{"compound": "ScNbFe4", "space_group": "F-43m, No. 216", "method": "r2SCAN", "K0 [GPa]": 136}
{"compound": "AlNbO4", "space_group": "C2/m, No. 12", "method": "r2SCAN", "K0 [GPa]": 213}